DFT results

r²SCAN with HSE06's opening gives a-SiO$_{2}$/largely crystalline HfO$_{2}$ with a dipole layer of mixed oxide, 75% La plus 25% Tl (remark: a learned potential made the glass) a theoretical E$_{g}$(slab) of 4.559 eV.
r²SCAN+rVV10 predicts that Fm-3m Au(100) on Ibam SiSe2(110) has a shortest nearest-neighbour distance across the interface of 2.72 Å and an interface dipole potential of 1.13 eV.